formula & symmetry & system & functional & result & observed \\
\hline
tetragonal Mg2AlVN4 & I-4 & - & HSE06 & calculated band gap 3.8 eV & - \\
hexagonal ScHf3 & P63/mmc & - & r²SCAN & net spin moment 0.0 μB per atom & - \\
monoclinic Cu2ZnSiSe2S2 & C2 & (100) surface plane & r²SCAN & ionization potential (IP) 4.9 eV & - \\
cubic MgNi & Pm-3m & (210) surface plane & r²SCAN & vacuum work function 3.8 eV & - \\
cubic MgRh2O4 & Fd-3m & temperature: 300 & Boltzmann equation in PET-MAD, on a structure that the potential relaxed and DFT didn't & fractional contribution of the wave-like channel to κph at room temperature from the BTE using a machine-learning potential (MLP) 1.01 %; four-phonon scattering fraction for heat-carrying phonons at room temperature (BTE, MLIP) 2.7 %; Λ50 at room temperature (phonon BTE, MLIP) 175.6 nm; phonon thermal conductivity along a at room temperature from the BTE with MLIP force constants 52.53 W/(m K); lattice thermal conductivity κb at room temperature from BTE calculations with an ML potential 52.53 W/(m K); MLIP-based BTE lattice thermal conductivity along c at room temperature 52.53 W/(m K) & - \\
rhombohedral CaTiTa3V2Co2Ru4Sb7 & R3m & - & r²SCAN & largest eigenvalue of κ_lat (r2SCAN, phonon BTE, T = 300 K) 8.87 W/(m K) & - \\
InN & F-43m & temperature: 300 & Boltzmann equation in PET-MAD, on a structure that the potential relaxed and DFT didn't & fractional contribution of the wave-like channel to κph at room temperature from the BTE using a machine-learning potential (MLP) 0.89 %; four-phonon scattering fraction for heat-carrying phonons at room temperature (BTE, MLIP) 9.4 %; Λ50 at room temperature (phonon BTE, MLIP) 233.4 nm; phonon thermal conductivity along a at room temperature from the BTE with MLIP force constants 112.20 W/(m K); lattice thermal conductivity κb at room temperature from BTE calculations with an ML potential 112.20 W/(m K); MLIP-based BTE lattice thermal conductivity along c at room temperature 112.20 W/(m K) & InN (wurtzite, P63mc): thermal conductivity = 1 W/(cm K), or 100 W/(m K) (300 K) \\
NaZnGa3As2Se2 & P3m1 & temperature: 300 & r²SCAN & lattice thermal conductivity along [001] at room temperature obtained by solving the BTE with r2SCAN force constants 1.36 W/(m K) & - \\
RbCuTeS3 & P213 & - & r2SCAN+rVV10 & shear modulus 6.2 GPa; Young's modulus (Y) 16.2 GPa & - \\
tetragonal Li2CuIn2AlTe6 & I-42d & gap: HSE06, wavelength: 248, thickness: 500 & an independent-particle absorption spectrum (r2SCAN, shifted to HSE06's gap) & calculated energy of the absorption threshold above the fundamental gap 0.07 eV; index of refraction at 248 nm 2.69; birefringence at 248 nm 0.190 & - \\
hexagonal BiTaS2 & P63/mmc & - & r2SCAN+rVV10 & K0 95 GPa & - \\
tetragonal TaVIr2Si2 & P-4m2 & - & r²SCAN & K0 222 GPa & - \\
BaAg2Se2 & Pnma & (101) surface & r2SCAN+rVV10 & specific surface energy 0.7 J m⁻² & - \\
Lu5Sn3O & I4/mcm & - & r2SCAN+rVV10 & formation enthalpy -1.4 eV atom⁻¹ & - \\
tetragonal ScHfN2 & P4/mmm & - & the Boltzmann equation for a metal (on r2SCAN's electron-phonon coupling, with PBEsol's spin-orbit correction) & electron mean free path λ at room temperature (r2SCAN, with any SOC correction) 11.0 nm; phonon-limited electrical resistivity at room temperature 10.22 μΩ-cm; line resistivity at 8 nm linewidth and 300 K (square cross-section, r2SCAN with any spin-orbit coupling correction) 19.1 μΩ-cm; Drude momentum relaxation time of electrons at room temperature in r2SCAN, with any spin-orbit coupling correction included 10.3 fs; maximum-to-minimum directional resistivity ratio from r2SCAN with any spin-orbit coupling correction 1.09; electrical resistivity due to phonon scattering at room temperature in the direction of highest conductivity (r²SCAN plus any spin-orbit coupling correction) 9.68 μΩ-cm & - \\
Zn2GaO2N & P63mc & (11-20) surface & r²SCAN & specific surface energy 1.4 J m⁻² & - \\
tetragonal Na4NbO4 & I-42m & - & r2SCAN, from the optical spectrum & intraband plasma energy ħω_p 2.69 eV & - \\
BeCN2 & Cmc21 & - & r²SCAN & cell volume per atom 8 Å³ per atom & - \\
rhombohedral HgInO2 & R-3m & - & r2SCAN, for the best-conducting or the mean polarisation & photon energy at which the imaginary part of the interband dielectric function reaches 1 (highest-conductivity polarization or polarization average) 2.84 eV; energy of the lowest-lying plasmon mode for the most conducting or the mean polarization 1.28 eV & - \\
tetragonal KTaSi2O7 & P4bm & - & r²SCAN & shear modulus 65 GPa; Young's modulus (Y) 166 GPa & - \\
KHf2Zr4As3Te6 & C2/m & - & r2SCAN, from the Fermi surface & ⟨ħω_p⟩ 3.11 eV & - \\
tetragonal Tl2ZnSiTe4 & I-42m & - & HSE06 & formation enthalpy -0.4 eV atom⁻¹ & - \\
monoclinic SrCaIn4Sb2As2 & P21/m & - & HSE06+D3 & cell volume per atom 29 Å³ per atom & - \\
tetragonal NaSrS & P4/nmm & - & r²SCAN & smallest principal plasma frequency ħω_p 1.18 eV; second-largest principal plasma energy ħω_p as a fraction of the largest 1; flat-surface solar absorptance 67 %; visible light transmittance of a film 10 nm thick 64 %; −ε′/ε″ (633 nm) 0.00; reflectance (633 nm) 23 % & - \\